Calculated properties

Task: estimate the r2SCAN+SOC result for hole carriers in orthorhombic SrSF (space group Cmce, no. 64).
Answer: S (900 K, doping 1e+18 cm⁻³) 650 uV/K, S (900 K, doping 1e+19 cm⁻³) 452 uV/K, S (900 K, doping 1e+20 cm⁻³) 254 uV/K and S (900 K, doping 1e+21 cm⁻³) 71 uV/K

Q: What does DFT-r2SCAN give for monoclinic BaZrGe$_{2}$O$_{7}$ (space group C2, no. 5) (temperature: 600 K)?
A: The 50% quantile of the κ$_{L}$-weighted phonon frequency distribution for a 100 nm grain size is 79 cm⁻¹ and the 90% quantile of the κ$_{L}$-weighted phonon frequency distribution for a 100 nm grain size is 286 cm⁻¹.

Q: What does DFT-r2SCAN give for monoclinic TbCuS$_{2}$ (space group P2$_{1}$/c, no. 14)?
A: The specific isochoric heat capacity c$_{v}$ at T = 298 K is 0.323 J/g·K.

Task: estimate the HSE06+SOC result for RuMo2Se4 (space group P-1).
Answer: relaxation-time-normalized electrical conductivity of the undoped crystal along its most conductive axis at 600 K 0.0019 ×10¹⁸ per Ω m s, relaxation-time-normalized electrical conductivity of the undoped crystal along its most conductive axis at 900 K 0.051 ×10¹⁸ per Ω m s, σ/τ (no doping, second principal direction, T = 600 K) 0.00093 ×10¹⁸ per Ω m s, σ/τ (no doping, second principal direction, T = 900 K) 0.031 ×10¹⁸ per Ω m s, relaxation-time-normalized conductivity at 600 K (undoped, third-highest principal value) 0.00052 ×10¹⁸ per Ω m s and relaxation-time-normalized conductivity at 900 K (undoped, third-highest principal value) 0.017 ×10¹⁸ per Ω m s

Task: estimate the r2SCAN+rVV10 result for downeyite (selenious anhydride) (temperature: 300 K).
Answer: lattice thermal conductivity along the a axis 1.5 W/m-K, lattice thermal conductivity κ$_{l}$ in the b direction 1.5 W/m-K and c-axis lattice thermal conductivity 4.4 W/m-K

Q: What does HSE06+SOC give for conduction electrons in tetragonal ordered Mg$_{0.4}$Cd$_{0.6}$Te$_{0.2}$S$_{0.8}$ (space group I$\bar{4}$m2, no. 119)?
A: The S (900 K, doping 1e+18 cm⁻³) is -431 uV/K, the S (900 K, doping 1e+19 cm⁻³) is -240 uV/K and the S (900 K, doping 1e+20 cm⁻³) is -88 uV/K.

Task: estimate the r2SCAN+SOC result for electrons in BaBeF4 (space group Pnma).
Answer: S (900 K, doping 1e+18 cm⁻³) -558 uV/K, S (900 K, doping 1e+19 cm⁻³) -361 uV/K and S (900 K, doping 1e+20 cm⁻³) -176 uV/K

Task: estimate the HSE06+SOC result for conduction electrons in tetragonal AcOCl (actinium oxychloride) (space group P4/nmm, no. 129).
Answer: S (300 K, doping 1e+18 cm⁻³) -410 uV/K, S (300 K, doping 1e+19 cm⁻³) -218 uV/K and S (300 K, doping 1e+20 cm⁻³) -69 uV/K